Calculated properties

NaSr$_{3}$TaO$_{6}$ in R$\bar{3}$c, rhombohedral by r2SCAN shifted to the HSE06 gap -> energy at which direct absorption first reaches 1 per micrometre 5.66 eV, calculated E$_{onset}$ − E$_{g}$ 0.20 eV, energy at which direct absorption first reaches 10 per micrometre 5.83 eV, α$_{dir}$(589 nm) 0.00 per μm, ideal solar cell efficiency for a 0.5 μm thick absorber with direct absorption only 0.0 %
PdH$_{2}$S$_{4}$O$_{14}$ in P2$_{1}$/c, monoclinic by r2SCAN+rVV10 shifted to the HSE06 gap -> energy at which direct absorption first reaches 1 per micrometre 4.31 eV, calculated E$_{onset}$ − E$_{g}$ 0.88 eV, energy at which direct absorption first reaches 10 per micrometre 4.95 eV, α$_{dir}$(589 nm) 0.00 per μm, ideal solar cell efficiency for a 0.5 μm thick absorber with direct absorption only 0.0 %
CsHoZnSe3 in Cmcm by r2SCAN+rVV10 shifted to the HSE06 gap (remark: 4f levels left out) -> energy at which direct absorption first reaches 1 per micrometre 3.17 eV, calculated E$_{onset}$ − E$_{g}$ 0.15 eV, energy at which direct absorption first reaches 10 per micrometre 3.76 eV, α$_{dir}$(589 nm) 0.00 per μm, ideal solar cell efficiency for a 0.5 μm thick absorber with direct absorption only 2.7 %
AgSeF$_{5}$ in Pnma, orthorhombic by r2SCAN+rVV10 shifted to the HSE06 gap -> energy at which direct absorption first reaches 1 per micrometre 5.48 eV, calculated E$_{onset}$ − E$_{g}$ 0.23 eV, energy at which direct absorption first reaches 10 per micrometre 6.39 eV, α$_{dir}$(589 nm) 0.00 per μm, ideal solar cell efficiency for a 0.5 μm thick absorber with direct absorption only 0.0 %
RaReF6 in R-3m by r2SCAN shifted to the HSE06 gap -> energy at which direct absorption first reaches 1 per micrometre 6.00 eV, calculated E$_{onset}$ − E$_{g}$ 1.92 eV, energy at which direct absorption first reaches 10 per micrometre 7.79 eV, α$_{dir}$(589 nm) 0.00 per μm, ideal solar cell efficiency for a 0.5 μm thick absorber with direct absorption only 0.0 %
C$_{14}$H$_{16}$O$_{3}$S in P$\bar{1}$, triclinic by r2SCAN+rVV10 shifted to the HSE06 gap -> energy at which direct absorption first reaches 1 per micrometre 4.40 eV, calculated E$_{onset}$ − E$_{g}$ 0.04 eV, energy at which direct absorption first reaches 10 per micrometre 4.45 eV, α$_{dir}$(589 nm) 0.00 per μm, ideal solar cell efficiency for a 0.5 μm thick absorber with direct absorption only 0.0 %
CsIn$_{2}$AcBr$_{6}$ in R3, rhombohedral by r2SCAN+rVV10 shifted to the HSE06 gap -> energy at which direct absorption first reaches 1 per micrometre 4.06 eV, calculated E$_{onset}$ − E$_{g}$ 0.21 eV, energy at which direct absorption first reaches 10 per micrometre 4.11 eV, α$_{dir}$(589 nm) 0.00 per μm, ideal solar cell efficiency for a 0.5 μm thick absorber with direct absorption only 0.0 %
TlIn$_{2}$GaCl$_{6}$ in R3, rhombohedral by r2SCAN+rVV10 shifted to the HSE06 gap -> energy at which direct absorption first reaches 1 per micrometre 3.26 eV, calculated E$_{onset}$ − E$_{g}$ 0.25 eV, energy at which direct absorption first reaches 10 per micrometre 3.27 eV, α$_{dir}$(589 nm) 0.00 per μm, ideal solar cell efficiency for a 0.5 μm thick absorber with direct absorption only 2.3 %
KTl2NdBr6 in R3 by r2SCAN+rVV10 shifted to the HSE06 gap (remark: 4f levels left out) -> energy at which direct absorption first reaches 1 per micrometre 4.86 eV, calculated E$_{onset}$ − E$_{g}$ 0.15 eV, energy at which direct absorption first reaches 10 per micrometre 4.90 eV, α$_{dir}$(589 nm) 0.00 per μm, ideal solar cell efficiency for a 0.5 μm thick absorber with direct absorption only 0.0 %
K3Na2TlF6 in C2/m by r2SCAN shifted to the HSE06 gap -> energy at which direct absorption first reaches 1 per micrometre 4.91 eV, calculated E$_{onset}$ − E$_{g}$ 0.00 eV, energy at which direct absorption first reaches 10 per micrometre 4.92 eV, α$_{dir}$(589 nm) 0.00 per μm, ideal solar cell efficiency for a 0.5 μm thick absorber with direct absorption only 0.0 %
GeH$_{2}$I$_{2}$ in C2/m, monoclinic by r2SCAN+rVV10 shifted to the HSE06 gap -> energy at which direct absorption first reaches 1 per micrometre 3.16 eV, calculated E$_{onset}$ − E$_{g}$ 0.39 eV, energy at which direct absorption first reaches 10 per micrometre 3.18 eV, α$_{dir}$(589 nm) 0.00 per μm, ideal solar cell efficiency for a 0.5 μm thick absorber with direct absorption only 2.6 %
C10H24GaN3 in P-1 by r2SCAN+rVV10 shifted to the HSE06 gap -> energy at which direct absorption first reaches 1 per micrometre 5.85 eV, calculated E$_{onset}$ − E$_{g}$ 0.30 eV, energy at which direct absorption first reaches 10 per micrometre 6.88 eV, α$_{dir}$(589 nm) 0.00 per μm, ideal solar cell efficiency for a 0.5 μm thick absorber with direct absorption only 0.0 %
RbSbB$_{2}$O$_{6}$ in Pmn2$_{1}$, orthorhombic by r2SCAN shifted to the HSE06 gap -> energy at which direct absorption first reaches 1 per micrometre 5.37 eV, calculated E$_{onset}$ − E$_{g}$ 0.53 eV, energy at which direct absorption first reaches 10 per micrometre 5.97 eV, α$_{dir}$(589 nm) 0.00 per μm, ideal solar cell efficiency for a 0.5 μm thick absorber with direct absorption only 0.0 %
BaTb$_{2}$ZnO$_{5}$ in Pnma, orthorhombic by r2SCAN shifted to the HSE06 gap (remark: 4f levels left out) -> energy at which direct absorption first reaches 1 per micrometre 5.29 eV, calculated E$_{onset}$ − E$_{g}$ 0.66 eV, energy at which direct absorption first reaches 10 per micrometre 5.94 eV, α$_{dir}$(589 nm) 0.00 per μm, ideal solar cell efficiency for a 0.5 μm thick absorber with direct absorption only 0.0 %
C$_{6}$H$_{12}$Ga$_{4}$O$_{18}$P$_{6}$ in P$\bar{1}$, triclinic by r2SCAN+rVV10 shifted to the HSE06 gap -> energy at which direct absorption first reaches 1 per micrometre 7.17 eV, calculated E$_{onset}$ − E$_{g}$ 0.46 eV, energy at which direct absorption first reaches 10 per micrometre 7.81 eV, α$_{dir}$(589 nm) 0.00 per μm, ideal solar cell efficiency for a 0.5 μm thick absorber with direct absorption only 0.0 %
C$_{13}$H$_{15}$NO$_{5}$S in P$\bar{1}$, triclinic by r2SCAN+rVV10 shifted to the HSE06 gap -> energy at which direct absorption first reaches 1 per micrometre 3.66 eV, calculated E$_{onset}$ − E$_{g}$ 0.16 eV, energy at which direct absorption first reaches 10 per micrometre 3.72 eV, α$_{dir}$(589 nm) 0.00 per μm, ideal solar cell efficiency for a 0.5 μm thick absorber with direct absorption only 0.8 %
CdC$_{5}$ONH$_{5}$Cl$_{2}$ in C2/c, monoclinic by r2SCAN+rVV10 shifted to the HSE06 gap -> energy at which direct absorption first reaches 1 per micrometre 5.13 eV, calculated E$_{onset}$ − E$_{g}$ 0.56 eV, energy at which direct absorption first reaches 10 per micrometre 5.17 eV, α$_{dir}$(589 nm) 0.00 per μm, ideal solar cell efficiency for a 0.5 μm thick absorber with direct absorption only 0.0 %
Ca$_{2}$PtSnO$_{6}$ in P2$_{1}$/c, monoclinic by r2SCAN shifted to the HSE06 gap -> energy at which direct absorption first reaches 1 per micrometre 3.15 eV, calculated E$_{onset}$ − E$_{g}$ 0.39 eV, energy at which direct absorption first reaches 10 per micrometre 3.50 eV, α$_{dir}$(589 nm) 0.00 per μm, ideal solar cell efficiency for a 0.5 μm thick absorber with direct absorption only 3.8 %
PbMgMnBr6 in P-31c by r2SCAN+U+rVV10 shifted to the HSE06 gap -> energy at which direct absorption first reaches 1 per micrometre 4.08 eV, calculated E$_{onset}$ − E$_{g}$ 0.08 eV, energy at which direct absorption first reaches 10 per micrometre 4.30 eV, α$_{dir}$(589 nm) 0.00 per μm, ideal solar cell efficiency for a 0.5 μm thick absorber with direct absorption only 0.0 %
SrPbBr$_{4}$ in C2/m, monoclinic by r2SCAN+rVV10 shifted to the HSE06 gap -> energy at which direct absorption first reaches 1 per micrometre 4.09 eV, calculated E$_{onset}$ − E$_{g}$ 0.17 eV, energy at which direct absorption first reaches 10 per micrometre 4.80 eV, α$_{dir}$(589 nm) 0.00 per μm, ideal solar cell efficiency for a 0.5 μm thick absorber with direct absorption only 0.0 %
Cs2TlCaCl5 in P4/mmm by r2SCAN+rVV10 shifted to the HSE06 gap -> energy at which direct absorption first reaches 1 per micrometre 4.59 eV, calculated E$_{onset}$ − E$_{g}$ 0.01 eV, energy at which direct absorption first reaches 10 per micrometre 5.09 eV, α$_{dir}$(589 nm) 0.00 per μm, ideal solar cell efficiency for a 0.5 μm thick absorber with direct absorption only 0.0 %
tetragonal MgGaVO₄ in P4₁22, No. 91 by r2SCAN+U shifted to the HSE06 gap -> energy at which direct absorption first reaches 1 per micrometre 3.35 eV, calculated E$_{onset}$ − E$_{g}$ 0.33 eV, energy at which direct absorption first reaches 10 per micrometre 5.46 eV, α$_{dir}$(589 nm) 0.00 per μm, ideal solar cell efficiency for a 0.5 μm thick absorber with direct absorption only 1.5 %
ZnScInF$_{6}$ in P312, trigonal by r2SCAN shifted to the HSE06 gap -> energy at which direct absorption first reaches 1 per micrometre 5.08 eV, calculated E$_{onset}$ − E$_{g}$ 0.20 eV, energy at which direct absorption first reaches 10 per micrometre 5.30 eV, α$_{dir}$(589 nm) 0.00 per μm, ideal solar cell efficiency for a 0.5 μm thick absorber with direct absorption only 0.0 %
Pb$_{2}$(CN$_{2}$)Br$_{2}$ in C2/m, monoclinic by r2SCAN shifted to the HSE06 gap+SOC -> energy at which direct absorption first reaches 1 per micrometre 3.00 eV, calculated E$_{onset}$ − E$_{g}$ 0.27 eV, energy at which direct absorption first reaches 10 per micrometre 3.34 eV, α$_{dir}$(589 nm) 0.00 per μm, ideal solar cell efficiency for a 0.5 μm thick absorber with direct absorption only 4.7 %
BiGa(SeO$_{3}$)$_{3}$ in P2$_{1}$2$_{1}$2$_{1}$, orthorhombic by r2SCAN shifted to the HSE06 gap -> energy at which direct absorption first reaches 1 per micrometre 5.13 eV, calculated E$_{onset}$ − E$_{g}$ 0.06 eV, energy at which direct absorption first reaches 10 per micrometre 5.38 eV, α$_{dir}$(589 nm) 0.00 per μm, ideal solar cell efficiency for a 0.5 μm thick absorber with direct absorption only 0.0 %
monoclinic Cs₂KYBr₆ in P2₁/c, No. 14 by r2SCAN+rVV10 shifted to the HSE06 gap -> energy at which direct absorption first reaches 1 per micrometre 5.86 eV, calculated E$_{onset}$ − E$_{g}$ 0.11 eV, energy at which direct absorption first reaches 10 per micrometre 5.97 eV, α$_{dir}$(589 nm) 0.00 per μm, ideal solar cell efficiency for a 0.5 μm thick absorber with direct absorption only 0.0 %
rhombohedral CsPbF$_{3}$ by r2SCAN shifted to the HSE06 gap+SOC -> energy at which direct absorption first reaches 1 per micrometre 3.76 eV, calculated E$_{onset}$ − E$_{g}$ 0.02 eV, energy at which direct absorption first reaches 10 per micrometre 4.90 eV, α$_{dir}$(589 nm) 0.00 per μm, ideal solar cell efficiency for a 0.5 μm thick absorber with direct absorption only 0.3 %
monoclinic MnH₂C₆O₄S in C2/c by r2SCAN+rVV10 shifted to the HSE06 gap -> energy at which direct absorption first reaches 1 per micrometre 3.87 eV, calculated E$_{onset}$ − E$_{g}$ 0.02 eV, energy at which direct absorption first reaches 10 per micrometre 4.02 eV, α$_{dir}$(589 nm) 0.00 per μm, ideal solar cell efficiency for a 0.5 μm thick absorber with direct absorption only 0.1 %
C$_{18}$H$_{20}$N$_{8}$O$_{2}$Pt in P$\bar{1}$, triclinic by r2SCAN+rVV10 shifted to the HSE06 gap -> energy at which direct absorption first reaches 1 per micrometre 4.41 eV, calculated E$_{onset}$ − E$_{g}$ 0.66 eV, energy at which direct absorption first reaches 10 per micrometre 4.66 eV, α$_{dir}$(589 nm) 0.00 per μm, ideal solar cell efficiency for a 0.5 μm thick absorber with direct absorption only 0.0 %
Tl2CoCl4 in P21/m by r2SCAN+U+rVV10 shifted to the HSE06 gap -> energy at which direct absorption first reaches 1 per micrometre 4.11 eV, calculated E$_{onset}$ − E$_{g}$ 0.06 eV, energy at which direct absorption first reaches 10 per micrometre 5.19 eV, α$_{dir}$(589 nm) 0.00 per μm, ideal solar cell efficiency for a 0.5 μm thick absorber with direct absorption only 0.0 %
KBC$_{3}$F$_{5}$ in P2$_{1}$/c, monoclinic by r2SCAN shifted to the HSE06 gap -> energy at which direct absorption first reaches 1 per micrometre 5.30 eV, calculated E$_{onset}$ − E$_{g}$ 0.11 eV, energy at which direct absorption first reaches 10 per micrometre 5.31 eV, α$_{dir}$(589 nm) 0.00 per μm, ideal solar cell efficiency for a 0.5 μm thick absorber with direct absorption only 0.0 %
Ca3Fe2O5Cl2 in I4/mmm by r2SCAN+U+rVV10 shifted to the HSE06 gap -> energy at which direct absorption first reaches 1 per micrometre 3.86 eV, calculated E$_{onset}$ − E$_{g}$ 0.18 eV, energy at which direct absorption first reaches 10 per micrometre 4.02 eV, α$_{dir}$(589 nm) 0.00 per μm, ideal solar cell efficiency for a 0.5 μm thick absorber with direct absorption only 0.2 %